β-Si3N4(0001) functionalized with NH2 at 6.0/nm² and NH at 6.0/nm², band of the N-H stretch of hydrogen-bonded NH2 bonded to Hf and Si (one mode per cell) at the reacting site after the step N-HfCl3* + NH3 → N-HfCl2(NH2)* + HCl (earlier: HfCl4 binds at N-H and loses Cl as HCl), 1.5 nm² cell | r2SCAN+rVV10 (remark: such values missed their lab check in r2SCAN+rVV10; the product may have lower forms; rough for a hydrogen-bonded group) | anharmonicity-corrected wavenumber (Morse model) 3003 cm⁻¹